crystal, symmetry, case, lab value, method, theoretical electronic band gap [eV]
Zn3Al2S5Se, R3, -, -, r2SCAN, 2.9
cubic potassium tantalum oxide, -, "+2% biaxial strain in the (110) plane, other dimensions held", unstrained KTaO3 (Pm-3m): band gap 3.4 eV, LMBJ, 3.5
triclinic PdTe2Br6, P-1, at 2 GPa, -, r2SCANh, 1.3
hexagonal gadolinium(III) oxide, -, "+1.6% biaxial strain in the (11-20) plane, other dimensions held", "unstrained Gd2O3 (cubic, Ia-3): band gap 5.4 eV", PBEsol, 2.9
tetragonal FeCo2Ni, I-4m2, +1.6% biaxial strain in the (001) plane, -, HSE06, 0.0
tetragonal carbon diselenide (CSe2), P42/mnm, -, -, r2SCAN+D3(BJ), 2.5
orthorhombic Si4CSn3, Pmm2, +1% biaxial strain in the (001) plane, -, HSE06, 0.0
tetragonal CuGaOTe, P4/nmm, -, -, HSE06, 0.0
BaRh3Pb2, P6/mmm, on the lattice of BaRh3Sn2, -, r2SCAN+SOC, 0.0
orthorhombic Y2FeC, Immm, spins alternating (110) planes, -, r2SCAN, 0.0
monoclinic TlNbO4, P2/c, -, -, DSH, 4.2
CAsF5N2OTe2, P21/c, -, -, r2SCAN+D3(BJ), 1.6